Computed values

Within SevenNet-l3i5 (machine-learned potential), MoRuIrO6 (P3m1) is found to have an average volume per atom of 10.0 A^3/atom. Within r²SCAN, GaInF6 (#163) is found to have a computed widest band gap in the vicinity of the Fermi level of 5.440 eV and a computed energy of the lowest unoccupied state relative to the highest occupied state of 5.440 eV. cubic spinel In2CdO4 was studied in HSE06, where its computed widest band gap in the vicinity of the Fermi level equals 2.527 eV and its computed energy of the lowest unoccupied state relative to the highest occupied state equals 2.527 eV. Within r²SCAN, a (10-10) slab of Fe6SiGe2 (#189) (slab thickness = 11.2 Å) is found to have an electronic density of states near the Fermi level (within about 0.2 eV) of 0.559 states/eV per atom, a near-E_F spin polarization of -47.34 % and a largest on-site spin moment of 2.868 μB. Within GGA-PBEsol, a neutral Ti-on-Ta antisite defect (next to 12 Co, 2 Ta and 2 Ti) in Co8NbTa2Ti (#25) (supercell size: 24 atoms) is found to have an electronic density of states near the Fermi level (within about 0.4 eV) of 1.426 states/eV per atom, a near-E_F spin polarization of -10.44 %, a net μ_spin per cell of 5.192 μB and a largest on-site spin moment of 0.367 μB. A (11-20) slab of Pd2Te3 (#148) (slab thickness = 10.6 Å) was studied in BEEF-vdW, where its vacuum work function equals 5.13 eV. Within HSE12s, a (001) slab of SnCaF6 (#225) (slab thickness = 12.7 Å) is found to have a computed E_gap of 7.95 eV. A (110) slab of Ir5MoTi4 (#123) (slab thickness = 6.1 Å) was studied in GGA-PBEsol, where its E_surf equals 2.72 J m-2. A (110) slab of HgMgSe2 (#122) (slab thickness = 6.4 Å) was studied in HSE12, where its computed lowest direct bandgap equals 2.722 eV. Within r²SCAN, Pt-site Cr in PtTe (#166) (site fraction 1/14) (remark: doubtful: it includes the strain energy of another functional's geometry) is found to have a substitutional energy of 0.76 eV. Within B1WC, Cu-site P in stannite SnCdCu2Se4 (site fraction 1/10) is found to have a computed widest band gap in the vicinity of the Fermi level of 0.826 eV and a computed energy of the lowest unoccupied state relative to the highest occupied state of 0.826 eV. In experiments on undoped SnCdCu2Se4 (tetragonal, I-42m), the band gap is 0.96 eV. Within HISS, the (100) surface of Zr2Rh2Au (P4/mbm) (11.0 Å film) (remark: doubtful: the cells may differ in a second way, such as a distortion that only some of them made, so their differences needn't come from the stated change) is found to have an electronic density of states near the Fermi level (within about 0.2 eV) of 0.384 states/eV per atom. SrHN (Pnma) was studied in SG4 (remark: doubtful: it includes the strain energy of another functional's geometry), where its heat of formation equals -0.68 eV per atom. Within AM05, Mg-site Zn in Rh7Mg4As6 (#229) (site fraction 1/8) is found to have an electronic density of states near the Fermi level (within about 0.4 eV) of 0.358 states/eV per atom. A (010) slab of NiCoRu2Ge4 (#8) (slab thickness = 7.5 Å) was studied in HSEsol (remark: doubtful: it includes the strain energy of another functional's geometry), where its E_surf equals 1.93 J m-2. Within LDA, Ti7CN6 (C2/m) is found to have an electronic density of states near the Fermi level (within about 0.4 eV) of 0.397 states/eV per atom. Ge-site Rh in tetragonal GeO2 (site fraction 1/16) was studied in GGA-PBEsol, where its net μ_spin per cell equals 1 μB and its largest on-site spin moment equals 0.497 μB. Within GGA-PBEsol, Os-site Ag in Os2B3 (#194) (site fraction 1/16) is found to have an electronic density of states near the Fermi level (within about 0.4 eV) of 0.195 states/eV per atom. A neutral Cu interstitial defect in Zn4MgS3Te2 (#8) (supercell size: 30 atoms) was studied in r2SCAN+D3(BJ)-ATM (remark: doubtful: the moment doesn't fit the electron count, so bands are partly filled on this k-mesh), where its computed widest band gap in the vicinity of the Fermi level equals 0.363 eV and its computed energy of the lowest unoccupied state relative to the highest occupied state equals 0.000 eV. Within GGA-PBEsol, Cs2UI6 (P-3m1) (remark: doubtful) is found to have a near-E_F spin polarization of 100 %. A (110) slab of AlCr5 (#123) (slab thickness = 8.1 Å) was studied in GGA-PBEsol (remark: doubtful), where its electronic density of states near the Fermi level (within about 0.2 eV) equals 0.911 states/eV per atom, its near-E_F spin polarization equals 8.03 % and its largest on-site spin moment equals 1.336 μB. CsMgTlCl6 (P312) was studied in r²SCAN (remark: doubtful), where its computed widest band gap in the vicinity of the Fermi level equals 3.359 eV. A neutral Zr vacancy in Zr2Cu2Zn (P4/mbm) (30-atom cell, from the pure elements) was studied in SevenNet-l3i5 (machine-learned potential), where its defect formation enthalpy ΔH_f equals 2.27 eV. Within HSE06, MnZn2N3 (Cmc21) (remark: not the ground state; doubtful) is found to have a computed E_gap of 0.78 eV.